DFT results

IrErGe2 in Immm, No. 71, (103) surface, top layer ErGe2, then 2 Ge by r2SCAN meta-GGA => work function Φ 4.07 eV
AlGaSb2 in I-42d, No. 122, gallium-site iron (Fe_{Ga}) by HSE06 hybrid DFT => transition level ε(-1/0) measured from the VBM 0.22 eV, transition level ε(-1/0) measured down from the CBM 1.20 eV
PrMn4Al8 in I4/mmm, (100) surface, ending in PrAl4 over Al and, on the other side, ending in Al over Al and 4 Mn by r2SCAN meta-GGA => surface energy averaged over both terminations 1.45 J m⁻², average tensile surface stress (τ_11 + τ_22)/2 0.4 N/m
kyanite-type Al2GeO5, germanium-site gallium (Ga_{Ge}), 2i position, fractional coordinates 0.21, 0.7, 0.07 by r2SCAN with HSE06 band edges (remark: further charges may be stable) => transition level ε(-1/0) measured from the VBM 1.83 eV, transition level ε(-1/0) measured down from the CBM 4.20 eV
ferroelectric orthorhombic HfO2, tantalum-magnesium pair (Ta_{Hf}–Mg_{Hf}) by r2SCAN meta-GGA (remark: some electrons of Mg_Hf–Ta_Hf(-7) may be the host's own; Mg_Hf–Ta_Hf(-7) may not be converged; some electrons of Ta_Hf(-5) may be the host's own; Ta_Hf(-5) may not be converged) => E_b (Mg_{Hf}[-2] + Ta_{Hf}[-5] -> (Mg_{Hf}-Ta_{Hf})[-7], energy cost of separating the pair) -1.33 eV
Cu3Ni in Pm-3m, No. 221, dilute Mn dopant by r2SCAN meta-GGA (remark: it replaces Cu) => solution energy E_sol at solute saturation 0.32 eV, change in volume on solute incorporation 2.7 Å³ per solute atom, solute magnetic moment 3.7 μ_B
8H-SiC in P63mc, Co on Si's site, site 2b at 1/3 2/3 0.12 by HSE06 hybrid DFT (remark: further charges may be stable) => full width at half maximum of the emission band at room temperature for hole capture at charge -1 0.38 eV
Zn3AgSr4 in Pmm2, No. 25, (001) surface, top layer Sr, then Ag by r2SCAN meta-GGA => work function Φ 2.41 eV